| crystal | symmetry | system | theory | remark | result |
|---|---|---|---|---|---|
| Ru3Cu2Ag | P3m1, No. 156 | on the lattice of Ru3Ir2Ag | PBEsol | - | density of states N(E) averaged over approximately EF ± 0.2 eV 1.067 states/eV per atom; near-EF spin polarization -1.52 %; largest single-site spin moment (m_max) 0.341 Bohr magnetons; orientationally averaged unscreened plasma frequency 5.474 eV; bare in-plane plasma frequency ωp,ab 6.108 eV; Drude plasma frequency for light polarized along c 3.911 eV |
| Ga7P2Bi3Sb2 | R3m, No. 160 | - | PET-MAD-S 1.6 (machine-learned potential) | - | min. optical phonon freq. at Γ (imag. as negative) 24.83 cm-1 |
| NbAu2 | P6/mmm, No. 191 | - | PET-OMAD-S (machine-learned potential) | - | min. optical phonon freq. at Γ (imag. as negative) 49.48 cm-1 |
| Sc5YN6 | P2/m | - | HSE06 | - | calculated minimum vertical band gap 0.926 eV; reciprocal of the direction-averaged inverse hole effective mass 0.339 m₀ |
| Sc3AlN | Pm-3m, No. 221 | - | PBEsol | without LO-TO splitting | highest Γ-point phonon frequency 516 cm-1 |
| LuBiO4 | P2/c | - | PBEsol | doubtful | reciprocal of the direction-averaged inverse hole effective mass 1.086 m₀ |
| SrCdCu4O6 | Pmm2, No. 25 | +3.6% biaxial strain in the (001) plane | AM05+U | - | density of states N(E) averaged over approximately EF ± 0.4 eV 0.309 states/eV per atom |
| Rb2CdSnCl6 | R-3, No. 148 | - | HSE06 | - | formation energy from the elements -1.54 eV atom⁻¹ |
| K2Sn2Se5S | P1, No. 1 | - | r2SCAN | - | formation energy from the elements -0.76 eV atom⁻¹ |
| K2PbTiTe4 | P2/m, No. 10 | - | r2SCAN | - | formation energy from the elements -0.90 eV atom⁻¹ |
| Y6Al2C | Fm-3m | - | r2SCAN | without LO-TO splitting | highest Γ-point phonon frequency 444 cm-1 |
| Zn2SnSiAs4 | I-4 | - | HSE06 | - | cell volume per atom 23.5 Å3/atom |